Computed values

compound & space group & system & method & remark & result \\
\hline
hydroxylated monoclinic HfO$_2$($\bar{1}$11) slab carrying 2.3 bridging and 2.3 terminal OH groups per square nanometer & - & band of the O-H stretch of OH bonded to Hf (one mode per cell) at the reacting site before the step O-H* + Si2Cl6 → O-Si(SiCl3)Cl2* + HCl (SiCl3 = trichlorosilyl), computational cell 1.3 nm² in area & PBEsol & such values missed their lab check in r2SCAN+rVV10 & ν̃_harm 3704 1/cm \\
amorphous SiO2 with 4.1 OH per nm² & - & band of the Si-O stretch of OH bonded to Si (mixed with the bend of OH bonded to Si; the higher in wavenumber of 2 such; one mode per cell) at the reacting site before the step O-H* + O-Ru(C5H5)* → (O)2Ru* + CpH (earlier: RuCp2 binds at O-H and loses Cp as CpH), 1.5 nm² cell & PBEsol & such values missed their lab check in r2SCAN+rVV10; one small patch, and a learned potential made the glass & ν̃_harm 1039 1/cm \\
β-Si$_3$N$_4$(0001) with 6.0 NH$_2$/nm² and 6.0 NH/nm² & - & band of the antisymmetric N-H stretch of weakly hydrogen-bonded NH2 bonded to Hf and Si (one mode per cell) at the reacting site before the step N-H* + N-HfCl3* → (N)2HfCl2* + HCl (earlier: HfCl4 binds at N-H and loses Cl as HCl), computational cell 1.5 nm² in area & PBEsol & such values missed their lab check in r2SCAN+rVV10 & ν̃_harm 3452 1/cm \\
CuAu-I ordered In$_{0.5}$Ga$_{0.5}$As & P$\bar{4}$m2 & In vacancy defect complexed with a H interstitial defect, In and Ga in alternate (001) planes (the real alloy is mostly random), charge -2, Cs symmetry, local vibrational mode: the 3rd highest of 3, a bend or wag of H across its bond to As & HSE06 at r²SCAN's lattice & - & harmonic vibrational frequency (64-site supercell, single k-point) 533 1/cm \\
Ru(0001) with 0.25 ML of O in hcp hollows, (2×2) & - & band of the antisymmetric W-F stretch of F bonded to Ru and W (one mode per cell) at the reacting site after the step WF6 → WF5* + F*, computational cell 1.0 nm² in area & rev-vdW-DF2 & such values missed their lab check in r2SCAN+rVV10; the product may have lower forms & ν̃_harm 457 1/cm \\
Si(100)-(2×1), with one H on each dimer atom & - & band of the skeletal bend at CH bonded to two C (the higher in wavenumber of 2 such; one mode per cell) at the reacting site after the step Si-H* + CoCp2 → Si-C5H5* + CoH(C5H5), 1.2 nm² cell & r²SCAN+rVV10 & the product may have lower forms & ν̃_harm 832 1/cm \\
bare iridium (111) substrate & - & band of the wag of CH2 bonded to C and Ir (one mode per cell) at the reacting site after the step Pt(MeCp)Me3 → C9H15Pt* + H* (Pt(MeCp)Me3 dissociates at a C-H bond of the ring's methyl), computational cell 1.0 nm² in area & PBEsol & such values missed their lab check in r2SCAN+rVV10; the product may have lower forms & ν̃_harm 970 1/cm \\
OH-terminated α-Al$_2$O$_3$(0001) with 15.3 bridging OH nm⁻² & - & band of the bend of OH bonded to two Al (the highest in wavenumber of 4 such; one mode per cell) at the reacting site after the step O-H* + Si(nPr)Cl3 → O-Si(nPr)Cl2* + HCl, computational cell 1.4 nm² in area & rev-vdW-DF2 & such values missed their lab check in r2SCAN+rVV10; the product may have lower forms & ν̃_harm 1077 1/cm \\
Ge(100)-(2×1), with one H on each dimer atom & - & band of the C-C stretch of CH3 bonded to C (mixed with the rock of CH3 bonded to C; the higher in wavenumber of 2 such; one mode per cell) at the reacting site after the step Ge-H* + Hf(NEtMe)4 → Ge-Hf(NEtMe)3* + HNEtMe, 1.3 nm² cell & rev-vdW-DF2 & the product may have lower forms & ν̃_harm 1043 1/cm \\
hexagonal La$_2$O$_3$ & - & substitutional N on the O site complexed with a La vacancy defect, charge +2, at a 4-fold site of O, C1 symmetry, local vibrational mode: the 3rd highest of 3 & PBEsol at r²SCAN's lattice & its lab check passed, but had no case like this & ν$_{harm}$ 804 1/cm \\
zincblende InP & F$\bar{4}$3m & P-on-In antisite defect, charge +1, Td symmetry, local vibrational mode: the 2nd highest of 4, mostly of atoms other than the defect's P, 3-fold degenerate, in a phonon gap & RPBE at r²SCAN's lattice & its lab check passed, but had no case like this; the structure changed as it relaxed; the cell may be too small & harmonic vibrational frequency (64-site supercell, single k-point) 278 1/cm \\
bare copper (111) substrate & - & band of the umbrella of CH3 bonded to N (mixed with the antisymmetric deformation of CH3 bonded to Si; 2 modes per cell) at the reacting site after the step SiMe3(NMe2) → SiMe3* + NMe2*, computational cell 0.9 nm² in area & r²SCAN+rVV10 & such values missed their lab check in r2SCAN+rVV10; the product may have lower forms & harmonic freq. (intensity-weighted avg.) 1437 1/cm; harmonic frequency with H replaced by D 1094 1/cm \\
bare Mo(110) & - & band of the O-C stretch of CH3 bonded to O (one mode per cell) at the reacting site before the step OMe* + H* → MeOH (earlier: MeOH dissociates at a bond to H), 1.1 nm² cell & r²SCAN+rVV10 & such values missed their lab check in r2SCAN+rVV10 & ν̃_harm 1010 1/cm; harmonic frequency with H replaced by D 996 1/cm \\
4H-SiC & - & substitutional Mg on the Si site complexed with a Si-on-C antisite defect, 4H polytype, charge -1, C3v symmetry, local vibrational mode: the 4th highest of 4, mostly of atoms other than the defect's Mg, in a phonon gap & r²SCAN & its lab check passed, but had no case like this & ν$_{harm}$ 670 1/cm \\
amorphous InGaZnO4 with 6.9 OH per nm² & - & band of the bend of OH bonded to two Zn (mixed with the twist of SiH2 bonded to two O; the higher in wavenumber of 2 such; one mode per cell) at the reacting site after the step O-H* + O-SiH2(NEt2)* → (O)2SiH2* + HNEt2 (earlier: SiH2(NEt2)2 binds at O-H and loses NEt2 as HNEt2), 1.2 nm² cell & rev-vdW-DF2 & such values missed their lab check in r2SCAN+rVV10; one small patch, and a learned potential made the glass; the product may have lower forms & ν̃_harm 759 1/cm \\
ordered Hf$_{0.5}$Zr$_{0.5}$O$_2$ & Pc & interstitial O complexed with interstitial O, polar orthorhombic phase, Hf and Zr in alternate (001) planes, charge +2, at a 3-fold site of O, C1 symmetry, local vibrational mode: the highest of 3, mainly a stretch of O-O & RPBE at r²SCAN's lattice & its lab check passed, but had no case like this; the structure may be metastable in r2SCAN & harmonic vibrational frequency (96-site supercell, single k-point) 916 1/cm \\
zincblende GaAs & F$\bar{4}$3m & As-on-Ga antisite defect complexed with a H interstitial defect, charge -1, C3v symmetry, local vibrational mode: the 2nd highest of 2, a bend or wag of H across its bond to As, 2-fold degenerate & RPBE at r²SCAN's lattice & - & harmonic vibrational frequency (64-site supercell, single k-point) 719 1/cm \\
hexagonal GaN & - & substitutional Li on the Ga site complexed with substitutional P on the N site, charge -2, C3v symmetry, local vibrational mode: the 6th highest of 7, 2-fold degenerate, in a phonon gap & r²SCAN & its lab check passed, but had no case like this & ν$_{harm}$ 410 1/cm; harmonic frequency with ⁶Li replacing ⁷Li at the defect's Li site 416 1/cm \\